DFT results

Crystal & Space group & Case & Method & Remark & Result \\
\hline
cubic InP & F-43m & H_i–C_P center, charge 0, C3v symmetry, local vibrational mode: the highest of 4, mainly a stretch of C-H & r²SCAN & - & isotope shift of the harmonic wavenumber (D in place of the defect's H) -759.9 cm-1; harmonic H/D wavenumber ratio (D in place of the defect's H) 1.365; isotope shift of the harmonic wavenumber (¹³C in place of ¹²C at the defect's C) -7.8 cm-1 \\
Cl_O in amorphous In-Ga-Zn-O (In:Ga:Zn = 1:1:4) & - & O site with Ga–O = 1.82 Å and Zn–O = 1.90, 1.94 Å before defect formation & HISS & a learned potential made the glass; not checked against measurements; one site in one model & reaction energy of filling the O vacancy (negative if favourable) (from ½Cl2, charge 0 when empty and +1 when filled, Fermi level at the conduction band minimum) -2.08 eV; reaction energy of filling the O vacancy (negative if favourable) (from ½Cl2, charge +2 when empty and +1 when filled, Fermi level at the conduction band minimum) -3.18 eV \\